Calculated properties

Calculations on Si-O scission in Si(CH₂CH₂CF₃)(OH)₂-OSiH₃ by H₃O⁺-mediated hydrolysis in water, modelling a low-k film or a silane-derived monolayer (3 extra explicit H2O, [etchant] = 1 M, associative pathway) with LC-ωPBE-D3(BJ)/SMD//B3LYP-D4 (remark: this method missed its lab check; probably too high, as the hydronium must stay beside the bond) yield a Gibbs energy barrier at 25 °C (largest rise from the reactants or any minimum reached first) of 97.9 kJ/mol and a log10 of the Eyring rate per bond in s⁻¹ (25 °C, 1 mol/L of etchant) of -4.4.